Computed values

θ-Al2O3 (C2/m), F on O's site next to a vacancy of Al, in its lowest form at each charge by DD-r2SCAN (remark: the supercell may bias an open shell's anisotropy; not checked against measurements) → slope of the formation energy with tensile biaxial strain in the (001) plane (charge 0) 111 meV/%, slope of the formation energy with tensile strain under uniaxial stress along [100] (charge 0) -35 meV/%
a-SiO2 with a surface OH coverage of 4.1 per nm², reaction O-H* + Hf(OtBu)4 → O-Hf(OtBu)3* + tBuOH (Hf(OtBu)4 = tetrakis(tert-butoxo)hafnium) at a full inhibitor layer of trimethoxy(propyl)silane (bound by Si(nPr)(OMe)3 + H* → SiC5H13O2* + CH4O; 2.8 per nm²), less one molecule per cell,, A = 1.45 nm² per cell by ωB97M-V//r2SCAN+rVV10 (remark: not checked against measurements; crowded by its periodic images; one patch of a glass that a learned potential made; the slab has a lower form) → activation barrier (from the adsorbed state) 1.43 eV
wet-etch step in which aqueous H2PO4⁻ breaks the Mo-O bond of the MoO3 cluster model MoO2(OH)-OMoO2OH, explicit solvation by 3 further H2O, 1 mol dm⁻³ etchant, mechanism in which the metal first coordinates the new ligand by PBE0-D3(BJ)/SMD//B3LYP-D4 (remark: this method missed its lab check; the change with temperature is unreliable; the vibrations don't confirm a saddle; the metal has fewer neighbors than in many solids, so may react far more easily than its film; the metal may hold too few waters; ωB97M-V's barriers on metals are below measured ones; forms with a further bridge, which can be much lower, were left out) → log10 of the Eyring rate per bond in s⁻¹ (80 °C, 1 mol/L of etchant) 8.7, log10 of the Eyring rate per bond in s⁻¹ (160 °C, 1 mol/L of etchant) 9.4
bare (001) face of TiSi2 in the C54 structure (Strukturbericht notation), reaction SiMe3(NMe2) → C5H14NSi* + H* (by C-H scission; SiMe3(NMe2) = (dimethylamino)trimethylsilane), A = 1.57 nm² per cell by RPBE//r2SCAN+rVV10 (remark: r2SCAN+rVV10 missed its lab check on barriers; includes a rearrangement of the surface; the slab has a lower form) → activation barrier (from the adsorbed state) 0.92 eV
monoclinic ZrO2, Ru_Zr defect by DD-RSH-CAM (remark: less sure for a partly filled d or f shell) → transition level above valence band (-2/-4) 5.93 eV, transition level below conduction band (-2/-4) 0.36 eV
a-InGaZnO (In:Ga:Zn = 3:1:2), O atom (bonded to 1 In, 1 Ga and 1 Zn; 3.53 Å from the defect) at interstitial H (charge +1; as a hydroxyl; nearest metals Zn at 2.4 Å, In at 2.5 Å, In at 2.7 Å, Ga at 3.0 Å and In at 3.0 Å) by r2SCAN meta-GGA (remark: not checked against measurements; a learned potential made the glass; without the cell's charged background, about 0.2 eV higher per unit of positive charge; with the core hole its sign may differ) → initial-state O 1s binding-energy shift (relative to its element's mean in the defect-free film) -0.14 eV, initial-state O 1s binding-energy shift (relative to the same atom without the defect) 0.20 eV
H-covered bixbyite In2O3(111) (6.8 H/nm², initially bare), surface area of 1.78 nm² per cell by r2SCAN+rVV10 (remark: a rebuilt layer, which a real surface needn't reach; electrons probably enter the slab's conduction band, so it's sensitive to the cell and method) → shift of the vacuum level from the unmodified surface (against the potential deep in the slab) -0.95 eV
Ir(cyclo-CCH2CH2CHCHCH2CH2CH)* → Ir* + cyclo-CCH2CH2CHCHCH2CH2CH* on Ir(111) by rev-vdW-DF2 (remark: this method missed its lab check; the barrier may be too low, as DFT didn't follow the whole path; a much lower path may exist; DFT didn't follow the whole path) → activation barrier from the adsorbed reactant 1.83 eV
Ru (P63/mmc), (01-16) surface plane, stepped surface with (0001) terraces, unreconstructed by LDA on rescaled PBEsol geometries (remark: not checked against measurements) → work function 5.0 eV [expt.: Ru (hcp, P63/mmc): work function 4.71 eV (298 K)]
SrTiO3 (perovskite), (001) film at +2% biaxial strain, space group Ima2, pseudocubic axes a ≤ b by DFT (PBEsol) (remark: not checked against measurements) → lattice constant a 3.971 Å, lattice constant b 3.971 Å, lattice constant c 3.831 Å, volume per formula unit 60.40 Å³, mean bond angle at the anions that join octahedra 167.8 degrees
bare Pnma-NiSi(010) (shortest cell edge along b), C atom (in CH3Cl2Si; bonded to 3 H and Si) of reacted SiMeCl3 (split into CH3Cl2Si (on Ni and Si) and Cl (on Si)), surface coverage 0.89 nm⁻² by r2SCAN ΔSCF on r2SCAN+rVV10 geometries (remark: its lab check passed, but had no case like this; the thin slab distorts; the surface is metastable, as it has a lower form; other products may be lower) → core-level C 1s binding energy (from the Fermi level, calibrated to one measured line) 284.30 eV
wurtzite-phase Al0.67Sc0.33N(0001) layer between two molybdenum (110) contacts held at the same potential, 10 cation layers, cation-ordered alloy with the minority species in zigzag chains, body-centered cubic Mo strained into lattice match with the film, sharp-interface monodomain model by LDA on r2SCAN+rVV10 geometries (remark: the same calculation in r2SCAN+rVV10 missed its lab check; includes any change in the interface's bonding) → change in the electron barrier on polarization switching (pointing away from the electrode minus toward it) -0.35 eV
a regular Ge-O bond near the interface of GeO2 on Ge(001), 1.4 Å into the amorphous GeO2 from interface 1, total charge 0, reaction: Ge-O + HF → Ge-F + H-O by RPBE (remark: one path at one site in one model; may include a change elsewhere in the stack; the bonds that change differ from those named; more than one step, with one saddle converged; not checked against measurements) → energy of the transition state relative to the neutral site alone and HF in the gas 0.77 eV
aqueous-phase [Ga(C6H5O7)(H2O)3], octahedral, singlet, ligand bound by 1 alcohol O and 2 carboxyl O, protonated at carboxyl O; ligand, in any protonation state: citrate by ωB97M-V/SMD//B3LYP-D4 with 12 explicit outer waters → total intrinsic atomic orbital charge on the outer waters 0.15 e
clean RuAl(110) surface, surface Ru atom (bonded to 6 Al and 4 Ru, and to Cl of the adsorbate; 0.2 Å above the adsorbate-free surface's top heavy atom; one of 4 alike) beside intact adsorbed HfCl4, surface coverage 1.00 nm⁻² by r2SCAN ΔSCF on r2SCAN+rVV10 geometries (remark: its lab check passed, but had no case like this; at best metastable, as a reacted form is lower) → core-level Ru 3d5/2 binding-energy shift (relative to the substrate's own line) 0.20 eV, initial-state part of the Ru 3d5/2 shift (relative to the substrate's own line) 0.32 eV, final-state (screening) part of the Ru 3d5/2 shift (relative to the substrate's own line) -0.12 eV
clean Cu(111) surface, reaction HfCp(NMe2)3 → C11H22HfN3* + H* (by C-H scission; HfCp(NMe2)3 = (cyclopentadienyl)tris(dimethylamido)hafnium) at a full inhibitor layer of CF3COOH (bound by CF3COOH → C2O2F3* + ½ H2; 6.1 per nm²), A = 1.48 nm² per cell by r2SCAN+rVV10 (remark: not checked against measurements; a higher saddle may lie on the way; a surface atom is drawn up, over an unknown barrier; an unconfirmed saddle; the inhibitors move aside, over an unknown barrier) → transition-state energy (relative to the separated reactants) 1.92 eV, shift of the transition-state energy by the inhibitor (inhibited less uninhibited surface, each at its best site) 2.56 eV